DFT results

At the GGA-PBEsol level, gallium replacing gold in tetragonal Cu$_4$Au$_4$Ge in I4/mmm (1 in every 12 substituted) (remark: doubtful) shows a ΔE$_{sub}$ of -0.40 eV.